DFT results

amorphous InGaZnO4 of low density (4.75 g/cm³), O atom (bonded to 2 In, 1 Ga and 1 Zn; 3.28 Å from the defect) at an O vacancy holding one H (charge -1; as H on metal; the missing O was bonded to 1 In and 3 Zn; nearest metals Zn at 1.7 Å, In at 2.0 Å, Zn at 2.3 Å, Zn at 3.1 Å and Zn at 3.2 Å) | HSE06 on r²SCAN geometries (remark: such values missed their lab check; a learned potential made the glass; it may ionize in a larger cell; metals trap two of the electrons, and in HSE06 such forms are almost never as stable as charge +1) | C_Q (e²qQ/h) of ¹⁷O -3.17 MHz